Simulation summary

orthorhombic Ni2PdSn (space group Cmcm) | rSCAN (remark: doubtful: it includes the strain energy of another functional's geometry) | energy of formation -0.2 eV per atom
Ca2NbN3 (space group C2/c) | r²SCAN+D3(BJ)-ATM | energy of formation -1.4 eV per atom
trigonal InAl2P2As (space group P3m1) | DFT-LDA | energy of formation -0.4 eV per atom
tetragonal CsAgCl2 | DFT-LDA | energy of formation -1.5 eV per atom
CaNi4O8 (space group R-3m) | hybrid DFT (HSE06) | energy of formation -1.3 eV per atom
trigonal V6N (space group P-31m) | PET-MAD-S 1.6 (machine-learned potential) | energy of formation -0.3 eV per atom
FrRbSe3S (space group Cm) | DFT (r2SCAN) (remark: doubtful: it relaxed to a cell whose proportions differ from the given one's by over 8%) | energy of formation -0.7 eV per atom
Ti2MoRu (space group P4/mmm) | SevenNet-0 (machine-learned potential) | energy of formation -0.6 eV per atom
rhombohedral In2Al2P3Sb (space group R3m) | DFT (PBEsol) | energy of formation -0.3 eV per atom
tetragonal Ba2TlO3Br (space group P4/nmm) | DFT (PBEsol) | energy of formation -2.0 eV per atom
Ca2CuO2I (space group R-3m) | TPSS (remark: doubtful: it includes the strain energy of another functional's geometry) | energy of formation -2.0 eV per atom
rhombohedral In3GaAlSb5 (space group R3m) | hybrid DFT (HSE06) (remark: doubtful: it includes the strain energy of another functional's geometry) | energy of formation -0.2 eV per atom